1T''-NbTe2 by r2SCAN+rVV10 → total magnetic moment per atom 0.00 μ_B/atom
ZrVZn in Imma by r²SCAN → total magnetic moment per atom 0.00 μ_B/atom
Ca1 O5 Ru2 in Cmcm by r²SCAN → total magnetic moment per atom 0.00 μ_B/atom
Ba3Zn3Bi4 in R-3m by r²SCAN → total magnetic moment per atom 0.00 μ_B/atom
B14 Rh6 Sc4 Y3 Zr3 in P6/mmm by r²SCAN → total magnetic moment per atom 0.00 μ_B/atom
Cu3SiO4 in C2 by HSE → total magnetic moment per atom 0.00 μ_B/atom
C1 N2 Ti2 V1 in I4/mmm by r²SCAN → total magnetic moment per atom 0.00 μ_B/atom
In2 S2 Te1 in I41md by r2SCAN+rVV10 → total magnetic moment per atom 0.00 μ_B/atom
Co1 O6 Rh3 in R-3m by r2SCAN+U → total magnetic moment per atom 0.00 μ_B/atom
Ag1 Ga2 Pd1 in P42/mnm by r²SCAN → total magnetic moment per atom 0.00 μ_B/atom
O5 Sc1 Sr4 in P-1 by r²SCAN → total magnetic moment per atom 0.00 μ_B/atom
RbAgFeF6 in I-4m2 by HSE → total magnetic moment per atom 0.00 μ_B/atom
KTaO3 in Pm-3m by r²SCAN → total magnetic moment per atom 0.00 μ_B/atom
N6 Ti2 W1 Zr1 in Pmm2 by r²SCAN → total magnetic moment per atom 0.00 μ_B/atom
Cs3 Fe3 O16 Ru4 in P-43m by r2SCAN+U → total magnetic moment per atom 0.12 μ_B/atom
Ge1 Mn2 Nd1 Si1 in I4mm by r²SCAN (remark: 4f moments left out) → total magnetic moment per atom 0.00 μ_B/atom
MgZnBeS3 in P21 by r2SCAN+rVV10 → total magnetic moment per atom 0.00 μ_B/atom
Ge1 Ni2 V1 in P63/mmc by r²SCAN → total magnetic moment per atom 0.00 μ_B/atom
As8 Cd1 Ga6 Ge1 in F-43m by r²SCAN → total magnetic moment per atom 0.00 μ_B/atom
Cd1 Hg4 Te5 in P3m1 by r2SCAN+rVV10 → total magnetic moment per atom 0.00 μ_B/atom
Ba3 N4 Sn3 in C2 by r²SCAN → total magnetic moment per atom 0.00 μ_B/atom
K2LiIrH6 in P-3m1 by r²SCAN → total magnetic moment per atom 0.00 μ_B/atom
F1 Rh1 Se1 in P63mc by r²SCAN → total magnetic moment per atom 0.00 μ_B/atom
As3 Mn7 in P4 by r2SCAN+rVV10 → total magnetic moment per atom 0.16 μ_B/atom
F8 In1 Ta1 in P-3c1 by r2SCAN+rVV10 → total magnetic moment per atom 0.00 μ_B/atom
Ge1 Sc2 in I4/mmm by r²SCAN → total magnetic moment per atom 0.15 μ_B/atom
B3 N6 Ra4 Rb1 in Im-3m by r²SCAN → total magnetic moment per atom 0.00 μ_B/atom
Co3 Cr1 Y2 in R-3m by GGA-PBEsol (remark: the magnetic order is undecided) → total magnetic moment per atom 0.00 μ_B/atom
Ni2NbSi in P21 by r²SCAN → total magnetic moment per atom 0.00 μ_B/atom
B4 Ru1 in P42/nmc by r²SCAN → total magnetic moment per atom 0.00 μ_B/atom
CrTiTaS2 in I4mm by r²SCAN → total magnetic moment per atom 0.00 μ_B/atom
Mg1 O5 Si1 Te1 in Pbcn by r2SCAN+rVV10 → total magnetic moment per atom 0.00 μ_B/atom